Simulation summary

crystal, symmetry, system, functional, result
CsSbCl6, R-3, -2.4% biaxial strain in the (0001) plane, r²SCAN, unit cell dimension a 9.506 angstrom; cell length c 9.083 angstrom; crystal density 3.276 g cm⁻³; average nearest-neighbor distance ⟨d_NN⟩ 2.553 angstrom; shortest Cl–neighbor distance in the first coordination shell 2.392 angstrom; maximum distance from Cl to its first-shell neighbors 2.392 angstrom
Ca₄Sr₂Te₅Se, No. 12, -, r²SCAN, formation energy per atom -2.01 eV per atom
NbSrO₃, No. 127, -, HSE06, DOS near E_F (about ±0.2 eV) 0.213 states/eV per atom
Al₂ScSi, No. 63, -, r²SCAN, formation energy per atom -0.37 eV per atom